Computed values

Task: estimate the PBE result for orthorhombic MgBa₂Sb₂ (Ibam).
Answer: theoretical density 4.71 g cm⁻³, energy relative to competing phases -37 meV atom⁻¹ and cohesive energy Ec 3.10 eV atom⁻¹

Task: estimate the r2SCAN result for rhombohedral Nb₂SnNa₃N₅ (R3m).
Answer: theoretical density 5.07 g cm⁻³ and cohesive energy Ec 4.67 eV atom⁻¹

Q: What does r²SCAN+rVV10 give for tetragonal Sr₄BaO₅ (I4/mmm)?
A: The theoretical density is 5.28 g cm⁻³, the energy relative to competing phases is 27 meV atom⁻¹ and the cohesive energy Ec is 5.40 eV atom⁻¹.

Q: What does r2SCAN give for hexagonal Co₃Fe₂Th (P6/mmm)?
A: The theoretical density is 9.82 g cm⁻³, the energy relative to competing phases is 107 meV atom⁻¹, the cohesive energy Ec is 5.00 eV atom⁻¹ and the electronic density of states at the Fermi level N(EF) is 0.57 per eV per atom.

Task: estimate the r²SCAN+U result for tetragonal Ti₃K₂Cs₂F₁₃ (P4/mmm).
Answer: theoretical density 3.37 g cm⁻³ and energy relative to competing phases 96 meV atom⁻¹

Q: What does PBE give for hexagonal Al₃RuSm₂ (P6₃/mmc) (NSP calculation)?
A: The theoretical density is 6.66 g cm⁻³ and the electronic density of states at the Fermi level N(EF) is 0.46 per eV per atom.

Q: What does r2SCAN give for monoclinic BaZrB₂O₆ (P2₁/m)?
A: The theoretical density is 4.73 g cm⁻³, the energy relative to competing phases is 44 meV atom⁻¹ and the cohesive energy Ec is 6.85 eV atom⁻¹.

Task: estimate the PBE result for rhombohedral AgCs₂I (R-3m).
Answer: theoretical density 3.48 g cm⁻³, energy relative to competing phases 49 meV atom⁻¹ and cohesive energy Ec 2.05 eV atom⁻¹